Simulation summary

The neutral Cu vacancy (site 1 of 5) in LaCu₁₀In in Pmmm (24-atom cell) was studied in DFT (r2SCAN), where its average outward movement of the atoms coordinating the defect site equals -0.056 Å and its maximum change in position of a host atom equals 0.058 Å.

Within PET-OMAD-S (machine-learned potential), a neutral Zr vacancy (site 1 of 2) in Hf4Zr3N7 in C2/m (42-atom cell, from the pure elements) is found to have a formation energy E_f of 2.95 eV.

Within r2SCAN+SOC, ScCuSnS₃ in Cmc2₁ is found to have an orientationally averaged effective hole mass (harmonic average) of 1.219 m_0.

The (001) facet of AuAsTe in C2/m (6.6 Å film) was studied in PET-OMat-S (machine-learned potential), where its surface energy σ equals 0.04 J/m².

Within SevenNet-l3i5 (machine-learned potential), Nb₂Te in C2/m is found to have a heat of formation of -0.27 eV/atom.

The (110) facet of KAgC₂ in P4/mmm (14.9 Å film) was studied in DFT (PBEsol), where its valence band maximum below the vacuum level equals 5.22 eV.

Within DFT (r2SCAN), Zn incorporated on the Cd sublattice (site 3 of 5) in MgCd₅S₄Te₂ in Cm (1 in 15) is found to have a cell parameter a of 15.80 Å, a b lattice parameter of 4.296 Å, a lattice constant c of 10.14 Å, an average of the 4 shortest interatomic distances from the doping site of 2.498 Å and a change in average atomic volume of -1.249 %.

Within PET-OMAD-S (machine-learned potential), Sc₂W₂C₃ in C2/m is found to have a B0 of 168 GPa.

Within HISS, Sr₆Ga₉Al₁₄Zn in C222 is found to have a mean density of states in a window of roughly ±0.4 eV centred on EF of 0.189 states/eV per atom.

Within DFT (r2SCAN), the (101̄0) facet of Mg₃NiIn₃Ge₂ in P6̄2m (6.3 Å film) is found to have a workfunction of 4.25 eV.

Within DFT (r2SCAN), Ti3Au4 in I4/mmm (remark: doubtful) is found to have a mean atomic volume of 16.8 A^3/atom.

Within DFT (PBEsol), Fe₈RuSi₁₅ in I4mm is found to have a mean density of states in a window of roughly ±0.4 eV centred on EF of 0.457 states/eV per atom.

Bi incorporated on the Se sublattice in Be₃ZnSe₄ in P4̄3m (1 in 32) was studied in hybrid DFT (HSE06), where its ΔE_sub equals 3.83 eV.

Within DFT (r2SCAN), the (001) surface of Ge3Si2 in I41/amd (7.0 Å film, hydrogen-capped) is found to have a valence band maximum below the vacuum level of 5.19 eV.

The (100) facet of CsMgBi in P4/nmm (5.0 Å film) was studied in hybrid DFT (HSE06), where its valence band maximum below the vacuum level equals 2.80 eV.

Within DFT (r2SCAN), Rb₂Cu₂Mn₂Te₃S in C2 (remark: not the ground state) is found to have a calculated band gap of 0.86 eV.

BeAg₂SnS₄ in I4̄2m was studied in DFT (r2SCAN), where its calculated band gap equals 0.79 eV.

Within DFT (r2SCAN), Ga incorporated on the Al sublattice in Ba₂CaPt₇Al₂ in C2/m (1 in 6) is found to have a ΔE_sub of 0.64 eV.

chromium selenide bromide in P3m1 was studied in PBEsol+DMFT, where its max. long-lived d moment (PM state) equals 3.265 Bohr magnetons and its max. instantaneous d moment equals 3.466 Bohr magnetons.

Ca₄Zn₂Cd₂AsP₃ in Pm was studied in DFT (PBEsol), where its mixing enthalpy with respect to P2/m Ca₂ZnCdP₂ and P2/m Ca₂ZnCdAs₂ equals 0.444 meV atom⁻¹.

Within hybrid DFT (HSE06), the (100) surface of Ba2CaS3 in Immm (8.6 Å film) is found to have a conduction band minimum below the vacuum level of 1.48 eV.

The (010) facet of SrAu₂SnSe₄ in I222 (11.8 Å film) was studied in DFT-LDA, where its calculated band gap equals 0.78 eV.

Within PET-OMat-S+D3(BJ) (machine-learned potential), a 2D sheet of ZrGeSSe₃ in Cmc2₁ (1 layer) is found to have a heat of formation of -0.76 eV/atom.

Ca incorporated on the Sc sublattice (next to 6 Cl) in Sc₇NiCl₁₂ in R3̄ (1 in 14) was studied in SOGGA11, where its net magnetic moment of the simulation cell (spin only) equals 0.998 Bohr magnetons and its maximum site-projected spin moment equals 0.501 Bohr magnetons.